Calculated properties

AgCuHf (space group P4/mmm, no. 123) by MACE-MPA-0 (machine-learned potential) => elastic constant C44 48.58 GPa, Poisson's ratio (Hill) 0.373
Mg3PdAl3Ge2 (space group P-62m) by PET-OMat-S (machine-learned potential) => elastic constant C44 32.61 GPa, Poisson's ratio (Hill) 0.308, isotropic aggregate V_P 5.299 km s⁻¹, transverse sound velocity v_t of the polycrystalline aggregate 2.790 km s⁻¹, Debye temperature derived from elastic moduli 354.0 K
ordered Mg0.2Zn0.8O (space group R3m, no. 160) by MACE-MPA-0 (machine-learned potential) => elastic constant C44 37.08 GPa, Poisson's ratio (Hill) 0.347
scheelite-type yttrium orthoarsenate by PET-MAD-S 1.6 (machine-learned potential) => elastic constant C44 72.91 GPa, maximum zone-centre vibrational frequency of the computational cell 810.7 cm⁻¹, Poisson's ratio (Hill) 0.284, isotropic aggregate V_P 6.906 km s⁻¹, transverse sound velocity v_t of the polycrystalline aggregate 3.792 km s⁻¹, Debye temperature derived from elastic moduli 554.8 K